First-principles data

[sX-LDA] MgZnS2 in Pmc21, (010) surface, 13.5 Å film: CBM depth below vacuum = 3.4 eV
[DFT-LDA] CaH2F4 in Fddd, (010) surface, 10.1 Å film: VBM depth below vacuum = 8.9 eV
[HSE06 hybrid DFT] Sn2Ge3C in Imm2, (100) surface, 3.9 Å film: calculated band gap = 1.1 eV
[HSE06 hybrid DFT] BaFeO3 in Pm-3m: maximum site-projected spin moment = 3.711 μB
[SG4] VW2GeSi5(010) surface in Fmm2, film thickness 13.6 Å: work function φ = 4.3 eV
[DFT (PBEsol)] ordered Sn0.0625Ge0.9375 in Amm2, neutral Ge vacancy (V_Ge) (site 8 of 11), Sn-rich environment, 32 atoms per supercell (remark: doubtful): E_f = 2.3 eV
[r2SCAN+D3(BJ)-ATM] ordered InP0.125As0.875 in R3m, Zn-for-In substitution (Zn_In) (site 8 of 8), x_Zn = 12.5%: calculated ε(lowest unoccupied) − ε(highest occupied) = 0.000 eV
[PBEsol+DMFT] FeTeO3F(001) surface in P21/c, film thickness 6.2 Å (remark: not the ground state): maximum long-time d-shell magnetic moment in the paramagnetic phase = 4.701 μB, largest instantaneous d-electron local moment = 4.729 μB
[HSE06 hybrid DFT] TaW2Mo(010) surface in Imm2, film thickness 11.2 Å: near-Fermi-level density of states (DOS, window half-width ≈ 0.2 eV) = 0.486 states/eV per atom
[r2SCAN+SOC] SrMgPt2Si2 in P-3m1, neutral Sr vacancy (V_Sr), 54-atom supercell: near-Fermi-level density of states (DOS, window half-width ≈ 0.4 eV) = 0.388 states/eV per atom
[r2SCAN meta-GGA] ordered In0.375Ga0.625P0.875As0.125 in Cm, Ge-for-Ga substitution (Ge_Ga) (site 2 of 5), 1 out of 10: unit cell dimension a = 27.03 Å, b lattice parameter = 3.998 Å, unit-cell edge length c = 6.937 Å, mean distance between the dopant and its 4 nearest neighbours = 2.443 Å, relative change in volume per atom = 0.496 %
[HSE06+D3(BJ)] In7FeSe8 in Cm, pair in the far arrangement: calculated largest energy gap near the Fermi level = 0.208 eV, calculated ε(lowest unoccupied) − ε(highest occupied) = 0.208 eV, net spin magnetic moment per cell = 8 μB, maximum site-projected spin moment = 3.717 μB
[r2SCAN meta-GGA] gamma′-TaCo3, In-for-Co substitution (In_Co), 1 out of 24: near-Fermi-level density of states (DOS, window half-width ≈ 0.4 eV) = 0.777 states/eV per atom
[r2SCAN+D3(BJ)-ATM] Ta5Te2 in I4/mmm, 2D slab, 1-layer: near-Fermi-level density of states (DOS, window half-width ≈ 0.2 eV) = 0.599 states/eV per atom
[PET-OMat-S (machine-learned potential)] Mg2Hf2CuAgZn2 in P-4m2: mean atomic volume = 17 Å³ per atom
[OFR2] Rh2Sb in Pnma, neutral antisite Sb on the Rh sublattice (Sb_Rh) (site 2 of 2), Rh-rich environment, 24 atoms per supercell (remark: doubtful: it includes the strain energy of another functional's geometry): E_f = 3.6 eV
[optB88-vdW] AuSn5Sb4(100) surface in I4/mmm, film thickness 4.2 Å (remark: doubtful): near-Fermi-level density of states (DOS, window half-width ≈ 0.2 eV) = 0.506 states/eV per atom
[DFT-LDA] CaMgP(100) surface in I4/mmm, film thickness 6.1 Å: work function φ = 3.6 eV
[N12] CuAlSTe in I212121, Ge-for-Al substitution (Ge_Al), 1 out of 8: calculated largest energy gap near the Fermi level = 0.482 eV, calculated ε(lowest unoccupied) − ε(highest occupied) = 0.000 eV
[DFT (PBEsol)] PtAg2Cu4 in R3m: wavenumber of the lowest-lying optical phonon at the Brillouin zone centre (negative if imaginary) = 38.16 cm-1
[r2SCAN meta-GGA] ordered Ge1.5Si1.5C in Pmm2, neutral Si vacancy (V_Si) (site 1 of 3), 32-atom supercell: near-Fermi-level density of states (DOS, window half-width ≈ 0.4 eV) = 0.110 states/eV per atom
[HISS] Cd6SnSi5P9As3 in P1, close pair (remark: doubtful: it includes the strain energy of another functional's geometry): pair interaction energy (negative = attractive) = 0.033 eV
[SevenNet-0 (machine-learned potential)] PtPdNi2 in R-3m: wavenumber of the lowest-lying optical phonon at the Brillouin zone centre (negative if imaginary) = 52.17 cm-1
[DFT (PBEsol)] HfTaC2 in P4/nmm: E_f = -0.9 eV atom⁻¹
[DFT (PBEsol)] UIr2Ge2(100) surface in P4/nmm, film thickness 4.1 Å (remark: not the ground state): E_surf = 1.3 J/m2
[HSE06 hybrid DFT] Ca2H3Br in P-3m1, neutral Ca vacancy, 54-atom cell, from the pure elements (remark: doubtful: the cell, or its vacuum, may be too small for this result): E_f = 3.3 eV
[PBEsol+DMFT] Ta6MnAl6 in R-3m (remark: not the ground state): maximum long-time d-shell magnetic moment in the paramagnetic phase = 2.500 μB, largest instantaneous d-electron local moment = 2.890 μB
[r2SCAN meta-GGA] BaAg4As2(001) surface in P42/mnm, film thickness 8.6 Å: E_surf = 0.7 J/m2
[PET-OMAD-S (machine-learned potential)] Ta2NbP3 in R32: isotropic shear modulus μ (Hill approximation) = 108.6 GPa, Hill-averaged Young's modulus = 273.9 GPa, second-order elastic constant C11 = 258.9 GPa, second-order elastic constant C12 = 115.0 GPa, second-order elastic constant C13 = 159.6 GPa, second-order elastic constant C33 = 388.8 GPa
[WC] MoPd12Au3 in P4/mmm, Pt substituting for Au (site 2 of 2), 1 in 6: near-Fermi-level density of states (DOS, window half-width ≈ 0.4 eV) = 1.146 states/eV per atom
[DFT (PBEsol)] SnAu, film with its surfaces parallel to the (110) planes, about 15 Å thick, with bismuth in place of the outermost tin: mean NN distance = 2.994 Å, thickness t measured between outermost atomic centres = 12.94 Å, distance from a substituted site to the nearest host atom in the film = 3.043 Å
[HSE06 hybrid DFT] In2AlAs2Sb(010) surface in Cm, film thickness 8.6 Å: E_surf = 0.5 J/m2